We ran PBE on Vac_Ga^{×} (site 3 of 5) in ordered Ga0.625Al0.375As (P3m1) (supercell size: 48 atoms) and found that its mean outward shift of the defect site's first shell of neighbours is -0.225 Å and its largest shift of a host atom is 0.339 Å. We ran LDA on a neutral N vacancy in ZrN (P63/mmc) (36-atom cell) and found that its mean outward shift of the defect site's first shell of neighbours is 0.044 Å and its largest shift of a host atom is 0.080 Å. We ran PBEsol on a neutral Hf vacancy (next to 6 C) in Hf5C2N3 (C2/m) (30-atom cell) and found that its mean outward shift of the defect site's first shell of neighbours is 0.099 Å and its largest shift of a host atom is 0.099 Å. We ran PBE+D3(BJ) on Vac_Te^{×} in ordered SnS0.5SeTe0.5 (P3m1) (supercell size: 24 atoms) and found that its mean outward shift of the defect site's first shell of neighbours is -0.020 Å and its largest shift of a host atom is 0.136 Å. We ran r²SCAN on Vac_N^{×} (next to 6 Sc) in ordered Sc0.75Al0.25N (R-3m) (supercell size: 32 atoms) and found that its mean outward shift of the defect site's first shell of neighbours is 0.057 Å and its largest shift of a host atom is 0.061 Å. When Vac_Sr^{×} in ordered Ca0.75Sr0.25 (Pm-3m) (supercell size: 32 atoms) is calculated with r²SCAN, the mean outward shift of the defect site's first shell of neighbours is -0.040 Å and the largest shift of a host atom is 0.040 Å. We ran rev-vdW-DF2 on a neutral Se vacancy (next to 3 Cr) in WCrSe4 (P-6m2) (24-atom cell) (remark: doubtful) and found that its mean outward shift of the defect site's first shell of neighbours is 0.177 Å and its largest shift of a host atom is 0.264 Å. We ran PBE on Vac_Cd^{×} in ordered Cd0.5Zn0.5Se (Pmc21) (supercell size: 32 atoms) and found that its mean outward shift of the defect site's first shell of neighbours is -0.154 Å and its largest shift of a host atom is 0.207 Å.